{"compound": "BaSbTe₂", "space_group": "P4/mmm", "system": "wavelength: 633, thickness: 10", "method": "PBEsol, for the best-conducting or the mean polarisation", "energy of the lowest plasmon for the best-conducting or the mean polarisation [eV]": 13.22}
{"compound": "Sr₄Au₃", "space_group": "I4̄3d", "method": "r2SCAN, for the best-conducting or the mean polarisation", "energy of the lowest plasmon for the best-conducting or the mean polarisation [eV]": 3.37}
{"compound": "Zn₇Sb₂", "space_group": "R3̄m", "method": "r2SCAN+rVV10, for the best-conducting or the mean polarisation", "energy of the lowest plasmon for the best-conducting or the mean polarisation [eV]": 13.37}
{"compound": "Sc₂RuOs", "space_group": "Fm3̄m", "method": "r2SCAN, for the best-conducting or the mean polarisation", "remark": "above a zero of ε1 at 1.85 eV that is too damped to count", "energy of the lowest plasmon for the best-conducting or the mean polarisation [eV]": 11.93}
{"compound": "PdPtAl₂", "space_group": "Fm3̄m", "method": "r2SCAN, for the best-conducting or the mean polarisation", "remark": "above a zero of ε1 at 2.38 eV that is too damped to count", "energy of the lowest plasmon for the best-conducting or the mean polarisation [eV]": 19.27}
{"compound": "CuHgS₂", "space_group": "I4̄2d", "method": "r2SCAN, for the best-conducting or the mean polarisation", "energy of the lowest plasmon for the best-conducting or the mean polarisation [eV]": 1.90}
{"compound": "Na₆Li₂Hg", "space_group": "P4/nmm", "method": "r2SCAN, for the best-conducting or the mean polarisation", "energy of the lowest plasmon for the best-conducting or the mean polarisation [eV]": 6.78}
{"compound": "Ba₂Zn₃Bi₄", "space_group": "P4mm", "method": "r2SCAN+rVV10, for the best-conducting or the mean polarisation", "energy of the lowest plasmon for the best-conducting or the mean polarisation [eV]": 11.09}
{"compound": "HfSiS", "space_group": "P4/nmm", "method": "r2SCAN, for the best-conducting or the mean polarisation", "energy of the lowest plasmon for the best-conducting or the mean polarisation [eV]": 20.94}
{"compound": "Na₃Tl₅Sb", "space_group": "P6₃/mcm", "method": "r2SCAN, for the best-conducting or the mean polarisation", "energy of the lowest plasmon for the best-conducting or the mean polarisation [eV]": 10.56}
{"compound": "BaN2", "space_group": "C2/c", "method": "r2SCAN+D3, for the best-conducting or the mean polarisation", "energy of the lowest plasmon for the best-conducting or the mean polarisation [eV]": 3.59}
{"compound": "CaIrB", "space_group": "P6̄m2", "method": "r2SCAN, for the best-conducting or the mean polarisation", "energy of the lowest plasmon for the best-conducting or the mean polarisation [eV]": 1.72}
{"compound": "Sc2In6SnC", "space_group": "R-3m", "method": "r2SCAN, for the best-conducting or the mean polarisation", "energy of the lowest plasmon for the best-conducting or the mean polarisation [eV]": 12.12}
{"compound": "Tl₂Te₂Br", "space_group": "Amm2", "method": "r2SCAN+rVV10, for the best-conducting or the mean polarisation", "energy of the lowest plasmon for the best-conducting or the mean polarisation [eV]": 2.49}
{"compound": "L12 yttrium trialuminide", "space_group": "Pm3̄m", "system": "wavelength: 555, thickness: 10", "method": "r2SCAN, for the best-conducting or the mean polarisation", "remark": "above a zero of ε1 at 1.06 eV that is too damped to count", "energy of the lowest plasmon for the best-conducting or the mean polarisation [eV]": 14.89}
{"compound": "LiTi2TaS6", "space_group": "P-3m1", "method": "r2SCAN+rVV10, for the best-conducting or the mean polarisation", "energy of the lowest plasmon for the best-conducting or the mean polarisation [eV]": 1.01}
{"compound": "Heusler ScNi2Sn", "space_group": "Fm-3m", "method": "r2SCAN, for the best-conducting or the mean polarisation", "energy of the lowest plasmon for the best-conducting or the mean polarisation [eV]": 14.53}
{"compound": "TiGa₂", "space_group": "I4₁/amd", "method": "r2SCAN+rVV10, for the best-conducting or the mean polarisation", "remark": "above a zero of ε1 at 1.04 eV that is too damped to count", "energy of the lowest plasmon for the best-conducting or the mean polarisation [eV]": 15.49}
{"compound": "PbCu2Te3", "space_group": "P21/m", "method": "r2SCAN, for the best-conducting or the mean polarisation", "energy of the lowest plasmon for the best-conducting or the mean polarisation [eV]": 15.78}
{"compound": "NaLiIn2", "space_group": "P4/mmm", "method": "r2SCAN+rVV10, for the best-conducting or the mean polarisation", "energy of the lowest plasmon for the best-conducting or the mean polarisation [eV]": 10.63}
{"compound": "NiPdSb₂", "space_group": "P3̄m1", "system": "wavelength: 300, thickness: 10", "method": "PBEsol, for the best-conducting or the mean polarisation", "energy of the lowest plasmon for the best-conducting or the mean polarisation [eV]": 16.60}
{"compound": "NaSc₄Se₅", "space_group": "R3̄m", "method": "r2SCAN+rVV10, for the best-conducting or the mean polarisation", "remark": "above a zero of ε1 at 1.80 eV that is too damped to count", "energy of the lowest plasmon for the best-conducting or the mean polarisation [eV]": 18.23}
{"compound": "AgBr₂", "space_group": "C2/m", "system": "wavelength: 700, thickness: 10", "method": "r2SCAN, for the best-conducting or the mean polarisation", "energy of the lowest plasmon for the best-conducting or the mean polarisation [eV]": 3.04, "photon energy at which transitions between bands give an ε2 of 1 for the best-conducting or the mean polarisation [eV]": 1.00}
{"compound": "Ca₂In₃Al", "space_group": "P3m1", "method": "r2SCAN, for the best-conducting or the mean polarisation", "energy of the lowest plasmon for the best-conducting or the mean polarisation [eV]": 11.82}
{"compound": "Hf₄CN₂S₂", "space_group": "P3̄m1", "method": "r2SCAN+rVV10, for the best-conducting or the mean polarisation", "energy of the lowest plasmon for the best-conducting or the mean polarisation [eV]": 1.97}
{"compound": "BaYTe2", "space_group": "P63/mmc", "method": "r2SCAN, for the best-conducting or the mean polarisation", "energy of the lowest plasmon for the best-conducting or the mean polarisation [eV]": 11.14}
{"compound": "Hf3Rh5", "space_group": "Pbam", "method": "r2SCAN, for the best-conducting or the mean polarisation", "remark": "above a zero of ε1 at 0.85 eV that is too damped to count", "energy of the lowest plasmon for the best-conducting or the mean polarisation [eV]": 12.17}
{"compound": "BaTaO₃", "space_group": "Pm3̄m", "method": "r2SCAN, for the best-conducting or the mean polarisation", "energy of the lowest plasmon for the best-conducting or the mean polarisation [eV]": 2.04}
{"compound": "tantalum diantimonide (TaSb₂)", "space_group": "C2/m", "system": "wavelength: 633, thickness: 10", "method": "PBE, for the best-conducting or the mean polarisation", "energy of the lowest plasmon for the best-conducting or the mean polarisation [eV]": 17.48}
{"compound": "YSb₄Te₃", "space_group": "Pm3̄m", "system": "wavelength: 532, thickness: 10", "method": "PBE, for the best-conducting or the mean polarisation", "energy of the lowest plasmon for the best-conducting or the mean polarisation [eV]": 15.96}
{"compound": "CsCl-type ScCu", "method": "r2SCAN, for the best-conducting or the mean polarisation", "remark": "above a zero of ε1 at 2.36 eV that is too damped to count", "energy of the lowest plasmon for the best-conducting or the mean polarisation [eV]": 13.04}
{"compound": "PdIn3", "space_group": "P4/mmm", "method": "r2SCAN, for the best-conducting or the mean polarisation", "energy of the lowest plasmon for the best-conducting or the mean polarisation [eV]": 11.62}